Compound & Space group & System & Method & Result \\
\hline
tetragonal ordered Zn$_{0.5}$Hg$_{0.5}$S & P-4m2, tetragonal & uniaxially strained by +1.5% along [100] & GGA-PBE & lowest optical phonon frequency at Γ (imaginary shown as negative) 32.42 1/cm \\
trigonal SrCdZnAs$_{2}$ (strontium cadmium zinc arsenide) & P3m1, trigonal & +3% biaxial strain parallel to (0001), zero out-of-plane strain & r²SCAN+D4 & lowest optical phonon frequency at Γ (imaginary shown as negative) 60.60 1/cm \\
molybdenum diselenide (MoSe$_{2}$) & - & atomically thin sheet & PET-MAD-S 1.6 (machine-learned potential) & ΔH$_{f}$ -0.62 eV per atom \\
SnPtSe$_{4}$ (tin platinum selenide) & - & atomically thin sheet, biaxial in-plane strain ε = +2% & PET-MAD-S 1.6 (machine-learned potential) & energy difference ΔE with respect to the unstrained lattice 8.804 meV/atom; average in-plane stress σ$_{2D}$ (+ tensile, − compressive) 1.637 N/m \\